Calculations on chalcopyrite CdGeP2 (I-42d) (bands: hse06, direction: fastest, kelvin: 600, field: 100, length: 50) with ensemble Monte Carlo (on r2SCAN's valleys corrected by HSE06) yield a mean velocity of electrons over their first 50 nm at 100 kV/cm and 600 K of 0.84 10⁷ cm/s and an electron mobility along the field by Monte Carlo at 600 K of 1300 cm²/(V s).

With ensemble Monte Carlo (on r2SCAN's valleys corrected by HSE06), we obtain for Be4O5Zn (P21) (bands: hse06, direction: fastest, kelvin: 600, field: 100, length: 50) a mean velocity of electrons over their first 50 nm at 100 kV/cm and 600 K of 0.36 10⁷ cm/s and an electron mobility along the field by Monte Carlo at 600 K of 40 cm²/(V s).